DFT (r2SCAN) run on L12 ZrAl3 (Pm-3m, #221), (111)-oriented surface, 7.1 Å thick finished: average DOS within approximately ±0.2 eV of the Fermi level = 0.447 states/eV per atom
hybrid DFT (HSE06) run on Sc2Te3 (R-3, #148), (10-10)-oriented surface, 8.1 Å thick finished: electron affinity (EA) = 4.38 eV